Simulation summary

ωB97M-V//ωB97X-D3(BJ) gives the gas-phase F-loss channel [AsHF₂]⁺ → [AsHF]⁺ + F (remark: not checked against measurements) a dissociation energy at 0 K of 2.89 eV.
harmonic transition-state theory on optB88-vdW//rev-vdW-DF2 predicts that N(CH₃)₃_ads → CH₃N(CH₂)CH₃_ads + H_ads on aluminum-terminated RuAl(100) (remark: the same calculation in rev-vdW-DF2 missed its lab check on barriers) has a log10 k_fwd (s⁻¹) at 200 °C of -1.3, a log10 k_fwd (s⁻¹) at 300 °C of 1.1, a log10 k_fwd (s⁻¹) at 400 °C of 2.8, a log10 of the reverse rate constant in s⁻¹ at 300 °C, per site at unit coverages of -1.2 and a log10 of the reactive sticking coefficient at 300 °C of -7.2.
HSE06 on r2SCAN+rVV10 geometries predicts that HfO₂ (polar orthorhombic Pca2₁) doped with Mn on 3.12% of the cation sublattice and charge-balanced by vacancies on 1.56% of O sites (stress-free boundary conditions, one quasirandom Hf₃₁MnO₆₃ simulation cell, whole-cell polarization switching that swaps polar and spacer layers) (remark: not checked against measurements; may be too low, as this method's own top may lie elsewhere; another path to the same state is lower) has a transition-state energy for polarization switching, relative to the initial polar state of 58.1 meV per formula unit.
r2SCAN-D4//ωB97X-D3(BJ) gives the gas-phase insertion pathway from SiH₂(CH₃)₂ + SiH₂ to CH₃SiH(CH₃)SiH₃ (remark: the same calculation in ωB97M-V missed its lab check on activation energies; a lower saddle may exist) a ΔHTS (298 K, singlet, step 2 of 2, vs. separated reactants) of -92.1 kJ mol⁻¹.
transition-state theory on rev-vdW-DF2//r2SCAN+rVV10 (no better than guessing on published processes) predicts that the initial uptake of tricarbonyl(trimethylenemethane)ruthenium after the inhibitor butanal (100 Pa; a layer with a one-molecule gap in each cell wherever it stays) on bare C54-TiSi₂(001) vs. a-SiO₂ (4.1 OH/nm²) (10 Pa precursor partial pressure) (remark: this method missed its lab check on sticking probabilities; first steps on ideal surfaces, not a film's selectivity; one patch of a glass that a learned potential made; the reference surface relaxed to a lower form; the slab has a lower form; this approach missed its lab check on selectivity; uptake on TiSi2(001) may be too low) has a log10 of the uptake rate on TiSi₂(001) over that on SiO₂ at 150 °C of -12.0.
rev-vdW-DF2 on r2SCAN+rVV10 geometries predicts that Ar/SiO₂ (one atom on a pristine free-standing hexagonal bilayer) (remark: r2SCAN+rVV10 missed its lab check on the few such cases measured) has an energy of physisorption (negative if energetically favourable) of -0.101 eV and an energy at the in-pore minimum relative to the free gas of 0.098 eV.
transition-state theory on r2SCAN+rVV10 gives the reaction GeH3SiH3(g) → GeH3* + SiH3* (dissociative adsorption; the two halves go to opposite ends of two neighbouring dimers) at whichever two nearby dimer atoms give the lowest path (bare Si and bare Si) on clean Si(001)-2×1 (2.36 nm² cell) (remark: this method missed its lab check on barriers; other bonds change too) a common logarithm of the barrier-crossing frequency per free site, in s⁻¹, from the gas at 1 Torr and 400 °C of 3.2, a common logarithm of the barrier-crossing frequency per free site, in s⁻¹, from the gas at 1 Torr and 600 °C of 2.9, a common logarithm of the barrier-crossing frequency per free site, in s⁻¹, from the gas at 1 Torr and 800 °C of 2.8, a common logarithm of the barrier-crossing frequency per free site, in s⁻¹, from the gas at 1 Torr and 1000 °C of 2.7, a log10 of the rate coefficient in s⁻¹ for crossing the barrier out of the adsorbed state at 400 °C of 9.5 and a log10 of the rate coefficient in s⁻¹ for crossing the barrier out of the adsorbed state at 600 °C of 10.2.
harmonic transition-state theory on optB88-vdW//rev-vdW-DF2 gives the surface reaction Ta(CH₃O)₃(NH)* → Ta(CH₃O)₂(NH)* + CH₃O* on the N termination of ε-phase TaN(10-11) (remark: the same calculation in rev-vdW-DF2 missed its lab check on barriers) a log10 k_fwd (s⁻¹) at 200 °C of 8.2, a log10 k_fwd (s⁻¹) at 300 °C of 9.2, a log10 k_fwd (s⁻¹) at 400 °C of 9.9 and a log10 of the reverse rate constant in s⁻¹ at 300 °C, per site at unit coverages of 0.5.
r2SCAN+rVV10 gives a neutral P atom on Si's site in H-covered Si(001)-2×1, strained by −3.0% in its plane (2.22 nm² supercell) (remark: this method missed its lab check) an E_seg, 9th → 6th layer (negative if favorable) of 0.01 eV and a segregation energy from the ninth atomic layer to the top atomic layer, with that site's H gone to the gas as ½ H2 (negative if favourable) of -0.57 eV.
HSE06 gives O interstitial in a TaN(001)/amorphous Al₂O₃/TaN(001) stack (1.9 Å from the outermost atomic plane of the electrode at interface 1, 8.0×10¹³ cm⁻²) (remark: one site in one model; another form of the defect shifts it differently; only its sign was checked against measurements) a shift of the metal/oxide barrier for electrons (positive toward higher effective work function) of 0.60 eV.
PBE0-D3(BJ) predicts that the gas-phase reaction SiCl4 + NH3 → SiCl3(NH2) + HCl has a ΔH_298K for the reaction of 17.2 kJ mol⁻¹ and a reaction entropy at 298 K and 1 bar of 21 J/(mol K).
r2SCAN-D4//ωB97X-D3(BJ) gives the gas-phase dissociative ionization e⁻ + SbHMe2 → SbMe2⁺ + H + 2 e⁻ (remark: not checked against measurements) a thermochemical threshold Eth(0 K) of 10.34 eV.